Simulation summary

cubic perovskite CsF3Hg(100) slab, terminated by a half layer of CsF, with HgF2 beneath
functional: r²SCAN
outer atoms move out from slab middle (Cs): -0.19 Å
outer atoms move out from slab middle (F): -0.15 Å

tetragonal CuN2P [I-42d], point defect O_N
functional: r2SCAN with HSE06 band edges
transition level above valence band (+1/-1): 2.12 eV
transition level below conduction band (+1/-1): 1.17 eV

cubic Ba2FeTaO6 (barium iron tantalate) [Fm-3m], (100) surface plane, FeTaO4-terminated, with Ba2O2 beneath, from the bulk band edges
functional: r2SCAN+U
ionization potential: 6.76 eV

monoclinic Mg3O4Zn(11-1) slab [Cm], MgZnO2-terminated, with Mg2O2 beneath, from the bulk band edges
functional: HSE06
electron affinity: 2.60 eV